First-principles data

V4Mo (R-3m)
functional: TM
mean atomic volume: 13.7 Å3/atom

hexagonal Ni₆AgSb (P6̄m2)
functional: DFT-PBEsol
E_form: 0.00 eV atom⁻¹

trigonal CaSn₂Se₃ (P3̄m1)
functional: DFT-HSE06
remark: doubtful: it includes the strain energy of another functional's geometry
E_form: -0.96 eV atom⁻¹

trigonal VNbCSn (P3̄m1)
functional: PET-MAD-S 1.6 (machine-learned potential)
remark: without LO-TO splitting
top zone-centre optical mode: 607 1/cm

tetragonal WRh₂Al (P4/mmm)
functional: PBEsol+SOC
computed energy gap: 0.00 eV

ZrIrAgIn (F-43m)
functional: DFT-HSE06
lowest optical phonon frequency at Γ (imaginary shown as negative): 69.23 1/cm

orthorhombic HfWVN₃ (Imm2)
functional: DFT (LDA)
remark: doubtful: it includes the strain energy of another functional's geometry
E_form: -1.24 eV atom⁻¹

monoclinic NbWSe₄ (Cm)
functional: rVV10
lowest optical phonon frequency at Γ (imaginary shown as negative): 92.24 1/cm

rhombohedral RbK₂LaBr₆ (R3)
functional: MACE-MPA-0 (machine-learned potential)
polycrystalline shear modulus in the Voigt-Reuss-Hill approximation: 3.83 GPa
E_VRH: 10.39 GPa
elastic constant C11: 17.81 GPa
elastic constant C12: 10.58 GPa
elastic constant C13: 9.52 GPa
elastic constant C33: 14.25 GPa

rhombohedral Y₂Ru₃Cu (R3̄m)
functional: DFT-PBEsol
computed energy gap: 0.00 eV

trigonal Sc₂InAl₃N₆ (P3m1)
functional: DFT-PBEsol
mean atomic volume: 10.0 Å3/atom

tetragonal Cu₂ZnHfS₄ (I4̄2m)
functional: SevenNet-0 (machine-learned potential)
elastic constant C44: 23.76 GPa
ν_VRH: 0.379
polycrystalline longitudinal sound velocity: 4.257 km s⁻¹
S-wave velocity of the polycrystalline material: 1.881 km s⁻¹
θD from the mean sound velocity: 232.0 K

In2SnF4 (I4/mmm)
functional: DFT-HSE06
computed energy gap: 1.58 eV

monoclinic GaAlInB₂N₅ (Cm), -2.4% biaxial strain in the (001) plane, other dimensions held
functional: r²SCAN+D3(BJ)
average high-frequency dielectric constant: 5.396
n_avg (long-wavelength limit, mean over directions): 2.323

trigonal Mn₂NiPt₉ (P3̄m1), +1.6% biaxial strain in the (0001) plane
functional: PET-OMat-S (machine-learned potential)
lowest optical phonon frequency at Γ (imaginary shown as negative): 67.54 1/cm

tetragonal Pb₃W₂N₆ (I4/mmm)
functional: DFT-r2SCAN
remark: without LO-TO splitting
top zone-centre optical mode: 858 1/cm

tetragonal KSr₂SbO (P4/mmm)
functional: MACE-MPA-0 (machine-learned potential)
E_form: -1.55 eV atom⁻¹

trigonal ordered Sc₀.₂₅Ga₀.₂₅Al₀.₅N (P3m1), +1% uniaxial strain along [0001]
functional: DFT-HSE06
computed minimum direct energy gap: 4.282 eV

Cs2InBiI6 (R-3)
functional: PET-MAD-S 1.6+D3(BJ) (machine-learned potential)
mean atomic volume: 47.4 Å3/atom

spinel CdAl₂O₄ (Fd3̄m)
functional: DFT-HSE06
computed minimum direct energy gap: 4.516 eV

trigonal ordered In₀.₁₂₅Ga₀.₁₂₅Al₀.₇₅N (P3m1)
functional: WC
remark: doubtful: it includes the strain energy of another functional's geometry
E_form: -1.16 eV atom⁻¹

tetragonal CaTiIr (P4/nmm)
functional: DFT-PBEsol
product of resistivity and electron mean free path in the ab plane: 11.27 10⁻¹⁶ Ω m²
ρ0λ along c: 35.16 10⁻¹⁶ Ω m²
ν_VRH: 0.374
polycrystalline longitudinal sound velocity: 3.730 km s⁻¹
S-wave velocity of the polycrystalline material: 1.673 km s⁻¹
θD from the mean sound velocity: 201.9 K

trigonal ZnHfN₂ (P3m1), at 15 GPa
functional: G0W0+BSE
index of refraction at 589 nm (excitons included): 2.863

orthorhombic Sr₂ZnO₃ (Immm)
functional: vdW-DF-cx
E_form: -2.41 eV atom⁻¹